{"compound": "hexagonal close-packed Zn", "method": "SCAN", "length of lattice vector a [Å]": 2.575, "c-axis length [Å]": 4.952, "experiment": "a = 2.659, c = 4.935 Å (η, hexagonal)"}
{"compound": "geikielite (TiMgO3)", "method": "vdW-DF-cx", "length of lattice vector a [Å]": 5.063, "c-axis length [Å]": 13.893, "experiment": "a = 5.054, c = 13.905 Å (geikielite, powder, 298 K, after cooling from 890 C, X-ray diffraction)"}
{"compound": "delta-AuSn", "space_group": "P63/mmc", "method": "BLYP", "length of lattice vector a [Å]": 4.528, "c-axis length [Å]": 5.873, "experiment": "a = 4.31, c = 5.51 Å (NiAs type)"}
{"compound": "inverse spinel Ga2CoO4", "space_group": "Imma, no. 74", "method": "r²SCAN0", "length of lattice vector a [Å]": 5.754, "lattice parameter b [Å]": 5.887, "c-axis length [Å]": 8.296}